{"compound": "orthorhombic TaIrSi", "space_group": "Pnma", "method": "r²SCAN", "volume-normalised absorption cross-section of a small spherical particle in water over 400–700 nm [μm²/μm³]": 10, "volume-normalised absorption cross-section of a small spherical particle in water over 700–1350 nm [μm²/μm³]": 2.9}